First-principles data

According to HSE06 on r2SCAN geometries, a Ga atom (bonded to 4 O at 1.84 to 1.88 Å) in a-InGaZnO₄ cooled at a rate of 270 × 10¹² K/s (defect-free, quenched sample 4) (remark: such values missed their lab check; a learned potential made the glass; the sign means little, as η is near 1) has a ⁷¹Ga NMR quadrupolar coupling parameter C_Q of 8.4 MHz.